non-crystalline Si$_{3}$N$_{4}$ with 4.3 surface NH$_{2}$ and 4.3 surface NH per square nanometer, reaction N-H* + Ru(EtCp)(dmpd) → N-Ru(dmpd)* + EtCpH (Ru(EtCp)(dmpd) = (2,4-dimethylpentadienyl)(ethylcyclopentadienyl)ruthenium) at a full inhibitor layer of acetylacetone (enol) (bound by Hacac + NH2* → C5H7O2* + NH3; 3.4 per nm²), 1.16 nm² cell, gas at 10 Pa
functional: transition-state theory on optB88-vdW//r2SCAN+rVV10
remark: not checked against measurements; from a constrained structure, not a true saddle; its edge-sharing tetrahedra may be unusually reactive; one patch of a glass that a learned potential made; the slab has a lower form; with estimated vibrations
log10 of the rate constant of the reaction from the adsorbed state in s⁻¹ (250 °C): -76.7

clean m-ZrO$_{2}$(-111), C atom (bonded to 3 H and N; C-N 1.45 Å; one of 7 alike) of intact adsorbed Hf(NMe2)4, coverage 0.75 per nm²
functional: HSE06 ΔSCF on r2SCAN+rVV10 geometries
remark: its lab check passed, but had no case like this
core-level C 1s binding energy (from the vacuum level of the adsorbate-free surface, calibrated to one measured line): 290.35 eV

elemental ruthenium (Ru) (P6$_{3}$/mmc), A-B-A-B sequence of close-packed steps on the (0001)-oriented surface, unreconstructed, one layer high, from the vicinal (01-19) surface with terraces 10.5 Å wide, mean of two alternating steps
functional: GGA-PBEsol
remark: such dipoles came out smaller than the few measured ones
step dipole moment per period (positive if it lowers the work function): 0.199 D

indium gallium zinc oxide (InGaZnO$_{4}$) (P2/m), (Al$_{\mathrm{Ga}}$–O$_{\mathrm{i}}$) defect complex, Ga and Zn ordered in rows, charge +1, spin 1/2, about Cs symmetry, nucleus: Al with 5 O at 1.81 to 1.95 Å, part of the defect, 1.95 Å from the atom with the most spin
functional: r2SCAN on HSE06 geometries
quadrupole coupling eQVzz/h of ²⁷Al: 1.45 MHz
net spin on the atom (in its Voronoi cell): -0.002 electrons

amorphous 4:1:1 indium-gallium-zinc oxide, O atom (neighbours Ga at 1.86 Å (which has 4 O), In at 2.06 Å (6 O), In at 2.17 Å (6 O); 3.73 Å from the defect) at an O vacancy holding one H (charge -1; as H on metal; the missing O was bonded to 3 In and 1 Ga; nearest metals In at 1.6 Å, In at 1.7 Å, In at 2.5 Å, In at 3.3 Å and In at 3.4 Å)
functional: HSE06 on r2SCAN geometries
remark: such values missed their lab check; a learned potential made the glass; it may ionize in a larger cell; metals trap two of the electrons, and in HSE06 such forms are almost never as stable as charge +1
quadrupole coupling C_Q of ¹⁷O: 4.71 MHz
field-gradient asymmetry η: 0.35

zinc-blende gallium monoarsenide, (Vac$_{\mathrm{As}}$–H$_{\mathrm{i}}$) defect complex, charge 0, atom: Ga with 3 As at 2.40 to 2.41 Å, 2.9 Å from the defect
functional: r2SCAN ΔSCF
remark: such values missed their lab check, which had only other elements; one k-point can split like atoms by about 0.3 eV
core-level Ga 2p binding-energy shift (relative to the perfect crystal): 0.46 eV
initial-state part of the Ga 2p shift (relative to the perfect crystal): 0.60 eV
final-state (screening) part of the Ga 2p shift (relative to the perfect crystal): -0.14 eV

gas-phase dissociation InMe2Ph → InMe2 + Ph
functional: PBE0-D3(BJ)//ωB97X-D3(BJ)
remark: not checked against measurements
bond dissociation energy at 0 K: 3.05 eV

wurtzite aluminium nitride, (C$_{\mathrm{N}}$–Vac$_{\mathrm{Al}}$) defect complex, charge -1, spin 1/2, about Cs symmetry, nucleus: N with 3 Al at 1.80 to 1.83 Å, 3.44 Å from the atom with the most spin, mean of 2 alike
functional: HSE06
remark: this charge is never the stable one
principal ¹⁴N hyperfine value (smallest in size): 1.39 MHz
principal ¹⁴N hyperfine value (middle in size): 1.63 MHz
principal ¹⁴N hyperfine value (largest in size): 11.0 MHz
core-polarization part of the isotropic ¹⁴N hyperfine coupling: -3.18 MHz